DFT results

(101)-oriented alpha-cristobalite SiO<sub>2</sub> with 4.9 Q3 Si-OH surface sites per nm², band of the Si-O stretch of OH bonded to Si (the lower in wavenumber of 2 such; one mode per cell) at the reacting site after the step Zn-O-H* + Hf(NMe2)4 → Zn-O-Hf(NMe2)3* + HNMe2 (earlier: ZnMe2 binds at O-H and loses Me as CH4, then H2O replaces the grafted group's Me with OH, releasing CH4), 1.6 nm² cell; rev-vdW-DF2 (remark: such values missed their lab check in r2SCAN+rVV10; the product may have lower forms); ω<sub>harm</sub> 883 cm^-1
Si(100)-(2×1), with one OH and one H on each dimer, and every OH on the same side of the row, band of the N-C stretch of CH3 bonded to N (mixed with the N-C stretch of CH2 bonded to C and N; C-C stretch of CH3 bonded to C; the higher in wavenumber of 2 such; one mode per cell) at the reacting site after the step O-H* + Hf(NEtMe)4 → O-Hf(NEtMe)3* + HNEtMe, 1.2 nm² cell; r2SCAN+rVV10 (remark: the product may have lower forms); ω<sub>harm</sub> 1142 cm^-1
wurtzite AlN, nitrogen-nitrogen pair (N<sub>i</sub>–N<sub>i</sub>), charge +2, Cs symmetry, local vibrational mode: the 3rd highest of 4, mainly a stretch of N-N; RPBE at r2SCAN's lattice; harmonic vibrational wavenumber 1155 cm^-1
m-HfO<sub>2</sub>, oxygen-titanium pair (O<sub>i</sub>–Ti<sub>Hf</sub>), charge +1, C1 symmetry, local vibrational mode: the only one, mainly a stretch of O-O; r2SCAN (remark: its lab check passed, but had no case like this); harmonic vibrational wavenumber 957 cm^-1; harmonic LVM frequency with the defect's ¹⁶O replaced by ¹⁸O 933 cm^-1; harmonic vibrational frequency with one ¹⁶O atom 1.39 Å from the defect's O replaced by ¹⁸O 929 cm^-1
BN in F-43m, C on B's site next to interstitial H, charge -2, C1 but nearly Cs symmetry, local vibrational mode: the 3rd highest of 3, a bend or wag of H across its bond to C; PBEsol at r2SCAN's lattice; harmonic vibrational wavenumber 1382 cm^-1
fluorinated MgO(111), with 13.1 bridging F per nm², band of the antisymmetric Mg-F stretch of F bonded to three Mg (mixed with the Mg-F stretch of F bonded to three Mg; motion of the slab's own bonds; 15 modes per cell), 0.9 nm² cell; r2SCAN+rVV10 (remark: such values missed their lab check in r2SCAN+rVV10); intensity-weighted average harmonic wavenumber 414 cm^-1
β-Si3N4(0001) with 6.0 OH and 6.0 NH per nm², band of the symmetric C-H stretch of CH3 bonded to Si (3 modes per cell) at the reacting site after the step O-H* + SiMe3(NMe2) → O-SiMe3* + HNMe2, 1.5 nm² cell; rev-vdW-DF2 (remark: such values missed their lab check in r2SCAN+rVV10; the product may have lower forms); intensity-weighted average harmonic wavenumber 2930 cm^-1
uncovered (110) face of molybdenum, band of the rock of CH3 bonded to Mo and Si (the 3rd highest in wavenumber of 3 such; one mode per cell) at the reacting site after the step SiMe3(NMe2) → SiMe3* + NMe2*, 1.1 nm² cell; rev-vdW-DF2 (remark: such values missed their lab check in r2SCAN+rVV10; the product may have lower forms); ω<sub>harm</sub> 694 cm^-1
otherwise hydrogen-terminated Ge(110) surface, band of the bend of GeH bonded to three Ge (2 modes per cell) beside the reacting site before the step GeH4(g) → GeH3* + H* (at two bonded surface atoms (bare Ge and bare Ge)), 1.4 nm² cell; r2SCAN+rVV10; intensity-weighted average harmonic wavenumber 579 cm^-1; ν̃_harm with H replaced by ²H 413 cm^-1
amorphous InGaZnO4 with 6.9 OH per nm², band of the bend of OH bonded to Ga and In (the 4th highest in wavenumber of 4 such; one mode per cell) at the reacting site before the step O-H* + MoO2Cl2 → O-MoO2Cl* + HCl, 1.2 nm² cell; PBEsol (remark: such values missed their lab check in r2SCAN+rVV10; one small patch, and a learned potential made the glass; less sure, as it couples to atoms that were held); ω<sub>harm</sub> 406 cm^-1
alpha-quartz GeO<sub>2</sub>, hydrogen-aluminum pair (H<sub>i</sub>–Al<sub>Ge</sub>), charge 0, C1 symmetry, local vibrational mode: the highest of 6, mainly a stretch of O-H; HSE06 at r2SCAN's lattice; harmonic vibrational wavenumber 3527 cm^-1
bare Ru(0001), band of the Ru-F stretch of F bonded to Ru and W (mixed with the skeletal bend at W bonded to five F and three Ru; one mode per cell) at the reacting site after the step WF6 → WF5* + F*, 1.0 nm² cell; r2SCAN+rVV10 (remark: such values missed their lab check in r2SCAN+rVV10; the product may have lower forms); ω<sub>harm</sub> 321 cm^-1
B3 AlAs, vacancy-carbon pair (VAs–CAs), charge +2, Cs symmetry, local vibrational mode: the highest of 8, mainly a stretch of Al-C; r2SCAN (remark: the structure may be metastable in r2SCAN); harmonic vibrational wavenumber 700 cm^-1; harmonic wavenumber for a supercell of 64 lattice sites with single-k-point sampling 708 cm^-1; harmonic LVM frequency (defect carbon as ¹³C instead of ¹²C) 678 cm^-1
4H-SiC, vanadium atom occupying a silicon lattice site next to a magnesium atom occupying a silicon lattice site, 4H polytype, charge -2, C1 symmetry, local vibrational mode: the 2nd highest of 4, mostly of atoms other than the defect's Mg, in a phonon gap; RPBE at r2SCAN's lattice (remark: its lab check passed, but had no case like this); harmonic vibrational wavenumber 694 cm^-1
zincite (ZnO), lithium-aluminum pair (LiZn–AlZn), charge 0, Cs symmetry, local vibrational mode: the highest of 10, mainly a stretch of O-Al; r2SCAN (remark: its lab check passed, but had no case like this); harmonic vibrational wavenumber 740 cm^-1; harmonic frequency ω with an O atom 1.76 Å away from the defect's Al labeled as ¹⁸O instead of ¹⁶O 718 cm^-1
2H-MoS<sub>2</sub>, carbon atom occupying a sulfur lattice site (CS), 2H polytype, at the measured lattice, charge -1, C3v symmetry, local vibrational mode: the highest of 2, 2-fold degenerate; HSE06; harmonic vibrational wavenumber 596 cm^-1
zircon-type HfSiO<sub>4</sub>, titanium-phosphorus pair (TiHf–PSi), charge 0, C2v symmetry, local vibrational mode: the 2nd highest of 2; HSE06 at r2SCAN's lattice (remark: its lab check passed, but had no case like this; may lie within the host's longitudinal optical band); harmonic vibrational wavenumber 1143 cm^-1
ordered Hf<sub>0.5</sub>Zr<sub>0.5</sub>O<sub>2</sub> in No. 7, oxygen-silicon pair (O<sub>i</sub>–Si<sub>Hf</sub>), polar orthorhombic phase, Hf and Zr in alternate (001) planes, charge -2, at a 3-fold site of O, C1 symmetry, local vibrational mode: the 2nd highest of 3 found about its light atoms, mainly a stretch of O-Si; PBEsol at r2SCAN's lattice (remark: its lab check passed, but had no case like this; may lie within the host's longitudinal optical band); harmonic vibrational wavenumber 800 cm^-1
iridium(111) carrying a quarter monolayer of oxygen in fcc hollows, (2×2), band of the bend of CH bonded to two C and Ir (mixed with the C-C stretch of CH bonded to two C and Ir; the highest in wavenumber of 6 such; one mode per cell) at the reacting site after the step RuCp2 → Ru(C5H5)* + C5H5*, 1.0 nm² cell; rev-vdW-DF2 (remark: such values missed their lab check in r2SCAN+rVV10; the product may have lower forms); ω<sub>harm</sub> 1334 cm^-1
tetragonal SnO, hydrogen-vacancy pair (H<sub>i</sub>–V<sub>Sn</sub>), charge -1, C1 but nearly Cs symmetry, local vibrational mode: the 3rd highest of 3, a bend or wag of H across its bond to O; RPBE at r2SCAN's lattice; harmonic vibrational wavenumber 679 cm^-1
uncovered (111) face of rhodium, band of the antisymmetric C-H stretch of CH3 bonded to Al (2 modes per cell) at the reacting site before the step Cl* + AlMe2* → AlMe2Cl (earlier: AlMe2Cl monomer dissociates at its bond to Cl), 1.0 nm² cell; r2SCAN+rVV10 (remark: such values missed their lab check in r2SCAN+rVV10); intensity-weighted average harmonic wavenumber 3099 cm^-1; Morse-estimated fundamental ν<sub>01</sub> 2970 cm^-1; ν̃_harm with H replaced by ²H 2291 cm^-1
hydroxylated (001) surface of monoclinic ZrO<sub>2</sub> with 7.5 bridging OH groups per nm², band of the O-H stretch of hydrogen-bonded OH bonded to two Zr (one mode per cell) at the reacting site after the step O-H* + HfCl4 → O-HfCl3* + HCl, 1.1 nm² cell; PBEsol (remark: such values missed their lab check in r2SCAN+rVV10; the product may have lower forms); ω<sub>harm</sub> 2826 cm^-1
c-In<sub>2</sub>O<sub>3</sub>, zinc-nitrogen pair (ZnIn–NO), charge -1, C1 symmetry, local vibrational mode: the only one, mainly a stretch of In-N; r2SCAN (remark: its lab check passed, but had no case like this); harmonic vibrational wavenumber 680 cm^-1; harmonic wavenumber after ¹⁴N → ¹⁵N isotopic substitution at the defect N atom 661 cm^-1
zincblende InP in No. 216, tin-oxygen pair (SnIn–OP), charge 0, C3v symmetry, local vibrational mode: the 2nd highest of 2, in a phonon gap; HSE06 at r2SCAN's lattice (remark: its lab check passed, but had no case like this); harmonic wavenumber for a supercell of 64 lattice sites with single-k-point sampling 185 cm^-1
zinc-blende GaP in F-43m, Si on Ga's site next to Si on Ga's site, charge 0, Cs symmetry, local vibrational mode: the 2nd highest of 6; PBEsol at r2SCAN's lattice (remark: the structure may be metastable in r2SCAN); harmonic wavenumber for a supercell of 64 lattice sites with single-k-point sampling 470 cm^-1